DFT results

Q: What does DFT-LDA give for RuCuAl2 [No. 123]?
A: The lattice constant a is 3.021 Å, the lattice constant c is 5.601 Å, the density is 7.102 g/cm³, the mean distance to the nearest neighbour is 2.544 Å and the shortest distance between two atoms is 2.534 Å.

Task: estimate the DFT (PBEsol) result for a neutral Bi-on-Sb antisite in a sheet of BiSbTe3 (20-atom cell).
Answer: ionization energy 5.2 eV